We ran DFT-LDA on BiSbSe2Te (space group R3m) (remark: doubtful: the gap is so narrow that the bands may be inverted) and found that its mean electron effective mass is 0.11 m_e.
We ran DFT (PBE) on ordered In0.5GaAl0.5O3 (space group Cm) (uniaxially strained by -3% along [100]) and found that its mean electron effective mass is 0.25 m_e.
When GaP (space group R-3m) (-2.4% equibiaxial strain in (10-10)) is calculated with DFT-LDA (remark: doubtful), the mean electron effective mass is 0.24 m_e. Measurements on GaP (F-43m) find an electron mass of 0.25 m_e (n-type, cyclotron mass, B along [100], pulsed-field cyclotron resonance).
When TiO2 (space group P42/mnm) (on the lattice of SnO2) is calculated with DFT-LDA (remark: doubtful), the mean electron effective mass is 1.02 m_e. Measurements on unstrained TiO2 (anatase, I41/amd) find an electron mass of 1 m_e (approximate).
We ran DFT (r2SCAN) on Al4CdO7 (space group C2/c) (uniaxially strained by +1.2% along [100]) and found that its mean electron effective mass is 0.42 m_e.
When CaN8Si6 (space group Imm2) is calculated with PBEsol+D3, the mean electron effective mass is 1.44 m_e.
We ran AM05 on Cs2Sn2Cl5Br (space group Cmmm) and found that its mean electron effective mass is 0.12 m_e.
We ran DFT (PBEsol) on CLiO2 (space group P2_1/c) (remark: doubtful) and found that its mean electron effective mass is 2.60 m_e.
We ran DFT-LDA on ordered In0.8Ga0.2P (space group Imm2) (uniaxially strained by -1.2% along [001]) and found that its mean electron effective mass is 0.05 m_e.
We ran DFT (PBE) on ordered KCdCl1.5I1.5 (space group P-4m2) and found that its mean electron effective mass is 0.30 m_e.
When WMoO6 (space group P4/n) is calculated with TPSS, the mean electron effective mass is 0.24 m_e.
We ran DFT (PBE) on Ba2Hf3O9Sr (space group P-3m1) and found that its mean electron effective mass is 0.48 m_e.
We ran DFT-LDA on AuGaBr4 (space group C2/m) and found that its mean electron effective mass is 0.47 m_e.
When Ag2BaGeS4 (space group I-42m) is calculated with DFT (PBEsol), the mean electron effective mass is 0.20 m_e.
We ran GFN1-xTB (tight binding) on AlB3N4 (space group P-4m2) (+3% biaxial strain in the (110) plane, other dimensions held) (remark: doubtful) and found that its mean electron effective mass is 1.93 m_e.
When BiLi6O8Sb (space group P2) is calculated with DFT (PBE), the mean electron effective mass is 0.60 m_e.
When Pb2Se6SnZr (space group Cm) is calculated with DFT (PBEsol), the mean electron effective mass is 0.51 m_e.
We ran GLLB-SC on a sheet of WMoS4 (+0.5% biaxial strain in its plane) and found that its mean electron effective mass is 0.36 m_e.
We ran DFT (PBEsol) on thortveitite-type In2Ge2O7 (space group C2/m) (-2% uniaxial strain along [010]) and found that its mean electron effective mass is 0.24 m_e.
We ran DFT (r2SCAN) on vacancy-ordered double perovskite Cs2I6Pt and found that its mean electron effective mass is 0.41 m_e.
We ran DFT (PBE) on α-quartz-type CO2 (under 10 GPa) and found that its mean electron effective mass is 1.11 m_e.
When ScCu2GaO4 (space group P-3m1) (+3% biaxial strain in the (0001) plane, other dimensions held) is calculated with DFT (PBE), the mean electron effective mass is 0.45 m_e.
We ran WC on ordered Sr0.5Ca0.5Te (space group P4/mmm) (remark: doubtful) and found that its mean electron effective mass is 0.35 m_e.
We ran DFT (PBEsol) on B4GaP5 (space group Cm) (remark: doubtful) and found that its mean electron effective mass is 0.30 m_e.
When trigonal Se (space group P3_221) is calculated with PBE+D3(BJ), the mean electron effective mass is 0.10 m_e.
When ordered Hf0.25Zr0.75O2 (space group P-4m2) is calculated with AM05, the mean electron effective mass is 0.82 m_e.
We ran DFT (PBEsol) on AlAsIn2P2 (space group Imm2) (same cell size and shape as In2GaP2As) and found that its mean electron effective mass is 0.08 m_e.
We ran DFT (PBE) on HfN4Si2 (space group Cc) (uniaxially strained by -3.6% along [100]) and found that its mean electron effective mass is 0.51 m_e.
When beta-quartz GeO2 is calculated with rev-vdW-DF2, the mean electron effective mass is 0.39 m_e.
We ran DFT (PBEsol) on 3C-CSi (uniaxially strained by -2.4% along [001]) and found that its mean electron effective mass is 0.29 m_e. In experiments on unstrained CSi (zincblende, F-43m), the electron mass is 0.31 m_e.
When Ga2InN3 (space group Cm) is calculated with GLLB-SC, the mean electron effective mass is 0.13 m_e.
When O7Pb3Zr2 (space group I4/mmm) (under 12 GPa) is calculated with revPBE, the mean electron effective mass is 0.41 m_e.